Task: estimate the PBEsol+D3(BJ) result for rhombohedral CsAsF6 [R-3].
Answer: average electron effective mass 0.87 m_0

Q: What does PBE+D3 give for orthorhombic BiSbS2I2 [Pmn2_1]?
A: The average electron effective mass is 0.33 m_0.

Q: What does DFT (PBEsol) give for monoclinic InGa3S4 (indium gallium sulfide) [Pm]?
A: The average electron effective mass is 0.33 m_0.

Task: estimate the DFT (PBEsol) result for tetragonal SrPbBa2Ti4O12 [I4/mmm] (remark: doubtful).
Answer: average electron effective mass 0.59 m_0

Q: What does revTPSS give for rhombohedral Na2ZrMoO6 (sodium zirconium molybdenum oxide) [R3] (remark: doubtful)?
A: The average electron effective mass is 0.98 m_0.

Q: What does DFT (PBE) give for tetragonal Sc3InAlN5 (scandium indium aluminum nitride) [I4mm]?
A: The average electron effective mass is 0.25 m_0.

Q: What does DFT-LDA give for rhombohedral InGaS3 (indium gallium sulfide) [R3c]?
A: The average electron effective mass is 0.07 m_0.

Task: estimate the DFT (PBEsol) result for monoclinic Sn2GeSiO8 [C2/m].
Answer: average electron effective mass 0.21 m_0